DFT results

At the r2SCAN meta-GGA level, TcClF₃ (P-4c2, No. 116) shows a density ρ of 3.26 g cm⁻³, an energy above the convex hull of competing phases of 23 meV atom⁻¹ and an energy of cohesion of 4.04 eV per atom. At the r2SCAN+rVV10 level, CaMgTe2 (P4/nmm) shows a calculated electronic band gap of 1.80 eV. Experiment gives K2HgSnSe4 (tetragonal) a band gap of 2.01 eV. At the HSE06 hybrid DFT level, K₂HgSnSe₄ (I-42m, No. 121) shows a calculated electronic band gap of 2.43 eV. At the r2SCAN meta-GGA level, Ca₃AgRuO₆ (C2/c, No. 15) shows a net spin moment of 0.00 Bohr magnetons per atom. At the r2SCAN meta-GGA level, CaScIr4B4 (F222) shows a G of 43 GPa and a Young modulus of 120 GPa. According to r2SCAN meta-GGA, Co₄Ni₅H (I4/mmm, No. 139) has a density ρ of 9.01 g cm⁻³, an energy above the convex hull of competing phases of 29 meV atom⁻¹, an energy of cohesion of 4.44 eV per atom and an electronic density of states at the Fermi level N(E_F) of 0.69 per eV per atom. At the DFT (PBE) level, BaEuGd₂O₅ (Cmcm, No. 63) shows a V/N of 16.8 Å^3/atom. According to r2SCAN meta-GGA, InTaSe₂ (P-6m2, No. 187) has a density ρ of 7.89 g cm⁻³, an energy above the convex hull of competing phases of -13 meV atom⁻¹, an energy of cohesion of 4.60 eV per atom and an electronic density of states at the Fermi level N(E_F) of 0.39 per eV per atom. At the G0W0 from r2SCAN level, BaSrNCl (R-3m) shows a calculated E_g,dir − E_g (G0W0, no excitonic effects) of 0.00 eV. At the r2SCAN meta-GGA level, ScCoAl (R-3m, No. 166) shows a largest site-resolved magnetic moment of 1.66 μB, a saturation magnetisation μ_0M_s of 0.00 T, an absolute spin polarisation at the Fermi level of 0.0 % and a ferromagnetic stabilization energy relative to the lowest competing magnetic order of -6 meV per magnetic atom. At the r2SCAN meta-GGA level, KNiSnO4 (C2) shows a calculated electronic band gap of 0.82 eV. At the r2SCAN meta-GGA level, FeCo₃Pt (Cm, No. 8) shows a ΔH_f of -0.08 eV per atom. At the r2SCAN meta-GGA level, Ta3SiC (Cmcm) shows a density ρ of 13.67 g cm⁻³, an energy above the convex hull of competing phases of 12 meV atom⁻¹, an energy of cohesion of 7.91 eV per atom and an electronic density of states at the Fermi level N(E_F) of 0.40 per eV per atom. According to r2SCAN meta-GGA, SrBe₂As₂ (P-3m1, No. 164) has a density ρ of 4.43 g cm⁻³ and an energy above the convex hull of competing phases of -79 meV atom⁻¹. At the HSE06 hybrid DFT level, ScVCO₂ (P3m1, No. 156) shows a calculated E_g (direct) of 0.37 eV. According to r2SCAN meta-GGA, Sc₃NiGa₃Ge₂ (P-62m, No. 189) has a ΔH_f of -0.72 eV per atom. At the r2SCAN meta-GGA level, Cs₂AgPdCl₅ (P4/mmm, No. 123) shows a calculated E_g (direct) of 1.31 eV. According to r2SCAN meta-GGA, Na₂CdS₂ (C2/m, No. 12) has a ΔH_f of -1.01 eV per atom. At the r2SCAN meta-GGA level, Cs₂Ba(O₂)₂ (Fddd, No. 70) shows a ΔH_f of -1.54 eV per atom. At the r2SCAN meta-GGA level, Gd2CBr (P63/mmc) shows a G of 46 GPa and a Young modulus of 114 GPa. At the HSE06 hybrid DFT level, Cs3LuCl6 (P21/c) shows a ΔH_f of -2.31 eV per atom. According to r2SCAN+rVV10, HgIn₂Te₂ (R-3m, No. 166) has a net spin moment of 0.00 Bohr magnetons per atom. According to r2SCAN meta-GGA, Mn₂Cu (I4/mmm, No. 139) has a largest site-resolved magnetic moment of 3.72 μB, a saturation magnetisation μ_0M_s of 0.00 T, an absolute spin polarisation at the Fermi level of 0.0 % and a ferromagnetic stabilization energy relative to the lowest competing magnetic order of -329.3 meV per magnetic atom. According to r2SCAN+rVV10, YNi2Si2 (I4/mmm) has a density ρ of 5.94 g cm⁻³, an energy above the convex hull of competing phases of -59 meV atom⁻¹, an energy of cohesion of 5.64 eV per atom and an electronic density of states at the Fermi level N(E_F) of 0.58 per eV per atom.